DFT results

compound; system; method; remark; surface energy γ (mean of both faces, relative to the crystal and free HF at 0 K) [J/m^2]; energy measured from the monoclinic (P21/c) bulk and a reservoir of free HF at 0 K [meV per cation]; ΔE_ads per HF vs. the bare slab (exothermic if negative) [eV]
isolated slab with 5 metal-atom layers built from bulk P21/c HfO₂ in the (1̄11) orientation; with 1 HF taken up on each face per 44 Å² cell; PBEsol on r2SCAN+rVV10 geometries; not checked against measurements; 0.47; 127.9; -1.925